Q: What does rev-vdW-DF2 give for 2H-NbTe2 in P63/mmc?
A: The formation energy per atom is -0.43 eV atom⁻¹.

Q: What does DFT-r2SCAN give for AlY2Te in Cmcm?
A: The formation energy per atom is -1.06 eV atom⁻¹.

Q: What does DFT-r2SCAN give for Al2HgTe4 in I-4?
A: The formation energy per atom is -0.48 eV atom⁻¹.

Task: estimate the DFT-r2SCAN result for ordered Cd0.5Zn0.5Sb in P212121.
Answer: formation energy per atom -0.07 eV atom⁻¹

Task: estimate the r²SCAN+U result for V2La5O12 in C2.
Answer: formation energy per atom -3.42 eV atom⁻¹

Q: What does DFT-r2SCAN give for ScPd2Al3 in P6/mmm?
A: The formation energy per atom is -0.80 eV atom⁻¹.

Task: estimate the r²SCAN+U result for Ti2VO4 in Cmmm.
Answer: formation energy per atom -2.80 eV atom⁻¹

Q: What does DFT-r2SCAN give for Zn2SrSb2 in I4/mmm?
A: The formation energy per atom is -0.52 eV atom⁻¹.

Task: estimate the DFT-r2SCAN result for double perovskite TaYBa2O6 in Fm-3m.
Answer: formation energy per atom -3.48 eV atom⁻¹

Q: What does r²SCAN+rVV10 give for Y2MoO12Se3 in P-1?
A: The formation energy per atom is -2.12 eV atom⁻¹.

Q: What does r²SCAN+rVV10 give for Rb2LiNbSe4 in Fddd?
A: The formation energy per atom is -1.29 eV atom⁻¹.

Task: estimate the r²SCAN+rVV10 result for AlSc2Si2 in P4/mbm.
Answer: formation energy per atom -0.76 eV atom⁻¹

Q: What does DFT-r2SCAN give for Pu6UO12 in R-3?
A: The formation energy per atom is -3.57 eV atom⁻¹.

Task: estimate the r²SCAN+rVV10 result for MnKCl3 in Pnma.
Answer: formation energy per atom -1.96 eV atom⁻¹
In the lab, MnKCl3 (phase not stated) shows a formation enthalpy of -223.4 kcal/mol (298 K, solution calorimetry).

Task: estimate the r²SCAN+rVV10 result for TlAsO2 in Pbcm.
Answer: formation energy per atom -1.15 eV atom⁻¹

Task: estimate the DFT-r2SCAN result for Cs3Bi4 in Immm.
Answer: formation energy per atom -0.44 eV atom⁻¹

Q: What does DFT-r2SCAN give for Ti4GeC3 MAX phase?
A: The formation energy per atom is -0.96 eV atom⁻¹.

Task: estimate the DFT-r2SCAN result for MnFe6Ga6 in Immm.
Answer: formation energy per atom -0.15 eV atom⁻¹

Task: estimate the DFT-r2SCAN result for In5Ir2Sc4 in Pbam.
Answer: formation energy per atom -0.67 eV atom⁻¹

Q: What does r²SCAN+rVV10 give for Ag2GeTe3 in Imm2?
A: The formation energy per atom is -0.04 eV atom⁻¹.

Q: What does DFT-r2SCAN give for Bi3Sr7O2 in I4/mmm?
A: The formation energy per atom is -1.69 eV atom⁻¹.

Q: What does r²SCAN+D4 give for Ta3O7F in Cmmm?
A: The formation energy per atom is -3.21 eV atom⁻¹.

Q: What does DFT-HSE06 give for Ba2ZnO3 in C2/c?
A: The formation energy per atom is -2.28 eV atom⁻¹.

Task: estimate the DFT-r2SCAN result for W3Ni2N in P4132.
Answer: formation energy per atom -0.19 eV atom⁻¹

Task: estimate the DFT-r2SCAN result for Nb3GaN4 in Pm-3m.
Answer: formation energy per atom -0.72 eV atom⁻¹

Q: What does r²SCAN+rVV10 give for CrPrSe3 in Pnma?
A: The formation energy per atom is -1.55 eV atom⁻¹.

Task: estimate the DFT-r2SCAN result for Sr6N3I2Br in P-3m1.
Answer: formation energy per atom -1.37 eV atom⁻¹

Q: What does DFT-r2SCAN give for Ga3ZnY4 in Pmm2?
A: The formation energy per atom is -0.65 eV atom⁻¹.

Q: What does DFT-r2SCAN give for InSc2O in P63/mmc?
A: The formation energy per atom is -1.82 eV atom⁻¹.

Task: estimate the r²SCAN+rVV10 result for Sr2Pd2Ge in Fdd2.
Answer: formation energy per atom -0.75 eV atom⁻¹

Task: estimate the DFT-r2SCAN result for PdBaGe in P213.
Answer: formation energy per atom -0.82 eV atom⁻¹

Task: estimate the DFT-r2SCAN result for NiCo4Zr5 in P4/mmm.
Answer: formation energy per atom -0.31 eV atom⁻¹